DFT results

The (101) surface plane of tetragonal ordered AgIn0.5Ga0.5Se2 (I-4) (terminated by Se over Ga, Se and In, from the bulk band edges) was studied in r2SCAN+rVV10, where its electron affinity equals 5.1 eV. The (100) surface plane of monoclinic SrFe3(P2O7)2 (P21/c) (terminated by a half layer of FeO2 over O, from the bulk band edges) was studied in DFT-HSE06, where its electron affinity equals 2.7 eV. Within DFT-HSE06, the (001) surface of GeTe (Pnma) (ending in Ge over 2 Te, from the bulk band edges) is found to have an electron affinity of 3.9 eV. Measurements on GeTe (R3m) find an electron affinity of 4.2 eV (2e+20 carriers per cm³, from Al-Al2O3-GeTe junction, tunnelling). The (100) surface of NdPS (Pnma) (ending in P over NdS, from the bulk band edges) was studied in DFT-r2SCAN (remark: 4f levels left out), where its electron affinity equals 3.8 eV. Within DFT-HSE06, the (001) surface plane of monoclinic LiGaBr4 (P21/c) (terminated by Br over Br and Li, from the bulk band edges) is found to have an electron affinity of 3.1 eV. Within DFT-HSE06, the (100) surface plane of orthorhombic Mg2CdTeSe2 (Cmc21) (terminated by CdTe over MgSe, from the bulk band edges) is found to have an electron affinity of 3.7 eV. The (110) surface of MgBeO2 (Pna21) (ending in O over Be, O and Mg, from the bulk band edges) was studied in DFT-HSE06, where its electron affinity equals 0.8 eV. Within DFT-HSE06, the (111) surface of FeRh2S4 (Fd-3m) (ending in Fe over 3 S, from the bulk band edges) is found to have an electron affinity of 5.7 eV.